DFT results

formula	space group	system	functional	remark	result
In$_2$Ga$_2$B$_4$AsP$_7$	P1	P1 ordered phase, 17% dissimilar pairs	GGA-PBEsol	doubtful: a label or description may not fit the structure that was computed	calculated band gap 0.2 eV
TiFeGa intermetallic	I4mm	constrained to the VFeGa lattice	HSE	-	Θ$_D$ (elastic) 513.1 K
uranium oxide (UO$_3$)	P2$_1$2$_1$2$_1$	strained +5.4% in shear between [100] and [010]	r²SCAN	without LO-TO splitting	maximum zone-center phonon frequency (no LO-TO splitting) 802 cm⁻¹
SiTe$_2$	P2$_1$/c	-	r²SCAN+D3(BJ)	-	volume per atom 34 Å3/atom
chalcopyrite MgSiP$_2$	-	uniaxial [100] strain of +1%, laterally clamped	HSE	-	electron effective mass 0.34 m₀
ZrNiSi2	Pmn21	-	SevenNet-0 (machine-learned potential)	-	formation energy from the elements -0.6 eV per atom
zirconium boride (Zr$_5$B$_4$)	R$\bar{3}$m	constrained to the Zr$_5$C$_4$ lattice	GAM	-	DOS near E$_F$ (about ±0.2 eV) 0.559 states/eV per atom
Pd4Pt4Si3Ge	I4mm	-	DFT-LDA	doubtful: it includes the strain energy of another functional's geometry	formation energy from the elements -0.6 eV per atom
Ta2V2Si4As3P	I4mm	-	r²SCAN+SOC	-	formation energy from the elements -0.5 eV per atom
AlB$_2$As$_3$	P6$_3$mc	constrained to the AlB$_2$P$_3$ lattice	r²SCAN	-	DOS near E$_F$ (about ±0.4 eV) 0.095 states/eV per atom
Sc2CuO4	I4/mmm	-	MACE-MPA-0 (machine-learned potential)	-	lowest zone-center optical phonon frequency (negative if imaginary) -134.5 cm⁻¹
hafnium tin selenide (HfSnSe$_4$)	P$\bar{1}$	P$\bar{1}$ ordered phase, 67% dissimilar pairs	r²SCAN+D3(BJ)	-	volume per atom 26 Å3/atom